Calculations on Sc3Al2InN6 (Cm) with SCAN (remark: doubtful: it includes the strain energy of another functional's geometry) yield an energy of mixing from Sc5InN6 and Al5InN6 in the C2/m structure of 66.17 meV/atom.
With DFT-PBEsol, we obtain for ScAl4InN6 (Cm) (remark: doubtful: it includes the strain energy of another functional's geometry) an energy of mixing from Sc5InN6 and Al5InN6 in the C2/m structure of 56.79 meV/atom.